{"compound": "monoclinic HfO₂", "space_group": "P2₁/c", "system": "substitutional cobalt on the hafnium site, μ_tot(q = +1) = 2 μB, μ_tot(q = 0) = 3 μB, q = 0 in a metastable atomic configuration", "method": "DD-r2SCAN", "remark": "the same atoms are lower as another defect; the spin is unsure; a lower electronic state was found; the host also self-traps holes; such barriers missed their lab check, and real ones can be far lower", "classical thermal barrier for hole capture from the 1D configuration-coordinate model, starting charge state 0 [eV]": 0.00, "ΔEb for h⁺ capture (Marcus), initial charge state 0 [eV]": 0.00}